DFT results

[HSE06-D3(BJ)//r²SCAN+rVV10] amorphous SiO2 with 1.4 free OH per nm², etch step (*O)3Si(OH) + HCl(g) → (*O)3SiCl + H2O(g) (HCl replacing OH), at the Si that starts bonded to O at 1.62, O at 1.64, O at 1.64 and O at 1.66 Å, whose 1.62 Å bond breaks, 1.45 nm² cell (remark: not checked against measurements; one patch of a glass that a learned potential made; one site of one small amorphous model; the surface is metastable, as it has a lower form): initial-state adsorption energy Ead (negative for binding) = -0.49 eV